Computed values

Q: What does PBEsol+DMFT give for FePd2Cu (No. 123)?
A: The largest local d moment surviving at long times in the paramagnet is 2.877 μ_B and the maximum short-time (τ = 0) d-shell moment is 3.000 μ_B.

Task: estimate the PBEsol+DMFT result for a Zn dopant on a Ni site (Zn_Ni) (site 1 of 3) in Fe4PtNi3 (No. 123) (substituted fraction x = 1/12).
Answer: largest local d moment surviving at long times in the paramagnet 2.335 μ_B and maximum short-time (τ = 0) d-shell moment 2.648 μ_B

Q: What does PBEsol+DMFT give for the (100) surface of Mn2Sn3O8 (C2/m) (10.0 Å film)?
A: The largest local d moment surviving at long times in the paramagnet is 4.871 μ_B and the maximum short-time (τ = 0) d-shell moment is 4.883 μ_B.

Q: What does PBEsol+DMFT give for a neutral Co vacancy in CoCuAl6 (Pmmm) (32-atom cell)?
A: The largest local d moment surviving at long times in the paramagnet is 0.190 μ_B and the maximum short-time (τ = 0) d-shell moment is 1.334 μ_B.